| formula | system | theory | remark | result |
|---|---|---|---|---|
| clean MgO(100) surface | one impact of a neutral 25 eV Ar atom, θ = 0°, impact parameters 0.62 Å to the topmost O and 1.48 Å to the topmost Mg, T = 0 K, depth z positive into the slab from the highest host atom, z < 0 above it | r²SCAN molecular dynamics | one trajectory, not a mean | distance from the projectile to its nearest atom (at 1.2 fs) 3.82 Å; distance from the projectile to its nearest atom (at 7.1 fs) 3.18 Å; distance from the projectile to its nearest atom (at 13 fs) 2.55 Å; distance from the projectile to its nearest atom (at 19.1 fs) 1.97 Å; distance from the projectile to its nearest atom (at 26.1 fs) 1.69 Å; distance from the projectile to its nearest atom (at 42.1 fs) 2.09 Å |
| rearranged configuration of F- and NH-bearing amorphous Si3N4 | one impact of a neutral 5 eV H atom, normal incidence aimed 1.77 Å from H and 1.30 Å from N, the first 0.7 Å above the top and the second at the top, slab at 0 K, host's highest atom as depth zero with negative values above it | r²SCAN molecular dynamics | one trajectory, not a mean; a learned potential made the glass | distance from the projectile to its nearest atom (at 0.3 fs) 2.83 Å; distance from the projectile to its nearest atom (at 2.3 fs) 2.37 Å; distance from the projectile to its nearest atom (at 4.4 fs) 2.01 Å; distance from the projectile to its nearest atom (at 6.4 fs) 1.63 Å; distance from the projectile to its nearest atom (at 8.7 fs) 1.41 Å; distance from the projectile to its nearest atom (at 11.4 fs) 1.31 Å |
| clean (111)-oriented aluminum surface | one impact of a neutral 25 eV Ar atom, normal incidence, aimed 0.1 Å from the topmost Al atom, impact parameters 0.10 Å to top-layer Al and 1.54 Å to Al lying 2.5 Å below the top, slab temperature 0 K, depth measured from the topmost host atom (negative above it) | r²SCAN molecular dynamics | one trajectory, not a mean | distance from the projectile to its nearest atom (at 1.2 fs) 3.87 Å; distance from the projectile to its nearest atom (at 7.1 fs) 3.22 Å; distance from the projectile to its nearest atom (at 13 fs) 2.58 Å; distance from the projectile to its nearest atom (at 19.1 fs) 1.95 Å; distance from the projectile to its nearest atom (at 26 fs) 1.51 Å; distance from the projectile to its nearest atom (at 27.5 fs) 1.53 Å |
| H-passivated 2×1 Si(100) surface with each dimer atom capped by a single H | one impact of a neutral 50 eV Ar atom, polar angle 75° from the surface normal, flight line 1.61 Å from H 1.4 Å over the top and 0.75 Å from H 1.4 Å over the top, slab temperature 0 K, depth = distance below the highest host atom, negative if above | r²SCAN molecular dynamics | one trajectory, not a mean | distance from the projectile to its nearest atom (at 25.9 fs) 3.00 Å; distance from the projectile to its nearest atom (at 30.1 fs) 2.48 Å; distance from the projectile to its nearest atom (at 64.7 fs) 2.01 Å; distance from the projectile to its nearest atom (at 91.2 fs) 1.93 Å; distance from the projectile to its nearest atom (at 96.9 fs) 2.05 Å; distance from the projectile to its nearest atom (at 137.1 fs) 2.75 Å |
| dimerized Si0.5Ge0.5(100) (2×1) with one Cl adsorbed on every dimer atom | one impact of a neutral 35 eV Ar atom, perpendicular incidence, impact site 0.1 Å from the centre of the largest hollow among the top atoms, path missing Ge (1.2 Å below the top) by 1.85 Å and Ge (2.5 Å below the top) by 0.23 Å, slab temperature 0 K, depth origin at the host's highest atom, increasing downward | r²SCAN molecular dynamics | one trajectory, not a mean | distance from the projectile to its nearest atom (at 31.3 fs) 2.67 Å; distance from the projectile to its nearest atom (at 36.4 fs) 2.29 Å; distance from the projectile to its nearest atom (at 48.8 fs) 1.46 Å; distance from the projectile to its nearest atom (at 51.6 fs) 1.52 Å; distance from the projectile to its nearest atom (at 108.8 fs) 3.05 Å; distance from the projectile to its nearest atom (at 180.2 fs) 3.18 Å |
| bare monoclinic HfO2(-111) slab | one impact of a neutral 50 eV Xe atom, normally incident, aim offset 0.1 Å from the highest Hf atom, line passing O (at the top) at 1.69 Å and Hf (0.9 Å below the top) at 0.10 Å, slab 0 K, depth origin at the host's highest atom, increasing downward, negative above | r²SCAN molecular dynamics | one trajectory, not a mean | distance from the projectile to its nearest atom (at 1.3 fs) 4.19 Å; distance from the projectile to its nearest atom (at 8.9 fs) 3.61 Å; distance from the projectile to its nearest atom (at 16.5 fs) 3.05 Å; distance from the projectile to its nearest atom (at 24.1 fs) 2.57 Å; distance from the projectile to its nearest atom (at 31.9 fs) 2.15 Å; distance from the projectile to its nearest atom (at 41.3 fs) 1.69 Å |